First-principles data

| formula | symmetry | functional | result |
|---|---|---|---|
| Y2P | Pnma | DFT-r2SCAN | states at the Fermi level 0.57 per eV per atom |
| Fe3As | Pm-3m | DFT-r2SCAN | magnetisation 1.97 T; spin polarisation at Fermi level -20 % |